First-principles data

NH₂-terminated α-cristobalite SiO₂(101) (4.9 NH₂/nm²), surface Si atom (bonded to 3 O and N; 1.9 Å below the surface's top heavy atom; one of 4 alike) | r2SCAN on r2SCAN+rVV10 geometries (remark: one of several forms of this termination; the surface is metastable, as it has a lower form) | initial-state Bader charge of Si (no core hole) 3.20 e | QTAIM charge of Si in the presence of the core hole, including the hole's charge 3.41 e
clean Si-Co-Si trilayer-terminated CoSi₂(111), surface Si atom (bonded to Co, and to F and N of the adsorbate; 0.6 Å above the adsorbate-free surface's top heavy atom) beside reacted NF3 (split into N (on Co and Si) and 3 × F (on Si)), coverage 0.91 per nm² | r2SCAN on r2SCAN+rVV10 geometries (remark: other products may be lower) | initial-state Bader charge of Si (no core hole) 1.97 e | QTAIM charge of Si in the presence of the core hole, including the hole's charge 1.50 e